Computed values

Formula & Space group & Theory & Onset energy of strong light absorption (abs. coeff. 10/μm) [eV] & Reflectivity R(λ = 589 nm) [%] & Real refractive index (589 nm) & Optical constant k at λ = 589 nm & Real refractive index (193 nm) & Optical constant k at λ = 193 nm \\
\hline
NbRb₂SeCl₅ & I4mm & r2SCAN meta-GGA & 2.430 & 17.58 & 2.444 & 0.014 & 1.803 & 0.611 \\